Simulation summary

Task: estimate the DFT (r2SCAN) result for BaMg2Tl2 (space group I4/mmm, no. 139).
Answer: formation energy from the elements -0.4 eV per atom

Task: estimate the DFT (r2SCAN) result for Ag8Al2Sn (space group C2/m, no. 12).
Answer: formation energy from the elements 0.0 eV per atom

Task: estimate the DFT (r2SCAN) result for As3Co4S5 (space group R3, no. 146).
Answer: formation energy from the elements -0.4 eV per atom

Q: What does DFT (r2SCAN) give for BaCuTe2S4 (space group I-42m)?
A: The formation energy from the elements is -0.6 eV per atom.

Task: estimate the DFT (r2SCAN) result for IrMg2Si2 (space group P4/mbm, no. 127).
Answer: formation energy from the elements -0.5 eV per atom

Q: What does DFT (r2SCAN) give for AlAu2Ba2 (space group C2/m, no. 12)?
A: The formation energy from the elements is -0.7 eV per atom.

Task: estimate the DFT (r2SCAN) result for Cu2GeSiSr (space group I4mm, no. 107).
Answer: formation energy from the elements -0.4 eV per atom

Task: estimate the r²SCAN+rVV10 result for I2S3Tl8 (space group C2/m, no. 12).
Answer: formation energy from the elements -0.4 eV per atom

Q: What does DFT (r2SCAN) give for Ni3Rh13 (space group Amm2, no. 38)?
A: The formation energy from the elements is 0.0 eV per atom.

Q: What does DFT (r2SCAN) give for Cr5Ni5Rh2 (space group C2/m, no. 12)?
A: The formation energy from the elements is 0.0 eV per atom.

Q: What does DFT (r2SCAN) give for Pd5SiZr (space group P4/mmm, no. 123)?
A: The formation energy from the elements is -0.8 eV per atom.

Task: estimate the DFT (r2SCAN) result for O8P2Sn3 (space group P21/c, no. 14).
Answer: formation energy from the elements -2.0 eV per atom